At the r2SCAN level, monoclinic Eu3Mg2O16Si4Sr3 in No. 13 (remark: the magnetic order is undecided) shows a magnetization M of 0.75 μB per atom. At the r2SCAN level, monoclinic BeMg7O40Si16 in No. 3 shows a magnetization M of 0.00 μB per atom. At the r2SCAN level, tetragonal Al5Cu3La2 in No. 99 shows a magnetization M of 0.00 μB per atom. At the r2SCAN+rVV10 level, RbKZn3Te4 in Ima2 shows a magnetization M of 0.00 μB per atom. According to r2SCAN, trigonal CoFe4Rh in No. 156 has a magnetization M of 2.36 μB per atom. At the r2SCANh level, triclinic AsNaP2S6 in No. 1 shows a magnetization M of 0.00 μB per atom. According to r2SCANh, orthorhombic GaSe in No. 58 has a magnetization M of 0.00 μB per atom. According to r2SCAN+rVV10, tetragonal Ag2Be7Te8 in No. 115 has a magnetization M of 0.00 μB per atom. According to r2SCAN, tetragonal NdNi2Sb2 in No. 139 (remark: 4f moments left out) has a magnetization M of 0.00 μB per atom. According to r2SCAN+rVV10, hexagonal CsO2Tb in No. 194 (remark: 4f moments left out) has a magnetization M of 0.00 μB per atom. At the r2SCAN+U level, Pb2MgMoO6 in Fm-3m shows a magnetization M of 0.00 μB per atom. At the HSE06 level, Cd2AsP in P21/c shows a magnetization M of 0.00 μB per atom. According to r2SCAN, hexagonal CCr3N2 in No. 189 has a magnetization M of 0.21 μB per atom. At the r2SCAN+rVV10 level, Cs3Bi7 in P212121 shows a magnetization M of 0.00 μB per atom. At the r2SCAN level, monoclinic K2LiO4V in No. 14 shows a magnetization M of 0.00 μB per atom. According to r2SCAN, hexagonal BaNb3O6 in No. 182 has a magnetization M of 0.00 μB per atom. According to r2SCAN, triclinic Ca2O7Sc4 in No. 2 has a magnetization M of 0.00 μB per atom. According to r2SCAN, cubic As6CTm8 in No. 225 (remark: 4f moments left out) has a magnetization M of 0.07 μB per atom. At the r2SCAN+rVV10 level, CoNi2Be3 in P-3m1 shows a magnetization M of 0.00 μB per atom. According to HSE06, Ag3BO3-I has a magnetization M of 0.00 μB per atom. According to r2SCAN, trigonal Al2Cu2Ga in No. 164 has a magnetization M of 0.00 μB per atom. According to r2SCAN+rVV10, Zr(SeO3)2 in P21 has a magnetization M of 0.00 μB per atom. At the r2SCAN level, tetragonal Au3CaLaMg2Te2 in No. 129 shows a magnetization M of 0.00 μB per atom. At the r2SCAN level, tetragonal Hf5Lu2N8 in No. 139 shows a magnetization M of 0.00 μB per atom. According to r2SCAN, orthorhombic Ni5Zn3 in No. 65 has a magnetization M of 0.14 μB per atom. According to r2SCAN, MnGa2S4 in I-4 has a magnetization M of 0.00 μB per atom. According to HSE06, monoclinic CaKNaS4Si in No. 3 has a magnetization M of 0.00 μB per atom. At the r2SCAN+rVV10 level, cubic BiF6NO in No. 205 shows a magnetization M of 0.00 μB per atom. At the r2SCAN level, orthorhombic Hf2MoSn3Ta6 in No. 66 shows a magnetization M of 0.00 μB per atom. According to r2SCAN+rVV10, monoclinic Hf3S23TeThZr4 in No. 6 has a magnetization M of 0.00 μB per atom. According to r2SCAN, tetragonal ordered CuSe0.5S0.5 in No. 115 has a magnetization M of 0.00 μB per atom. According to HSE06, hexagonal ordered W0.5Mo0.5Te2 in No. 187 has a magnetization M of 0.00 μB per atom.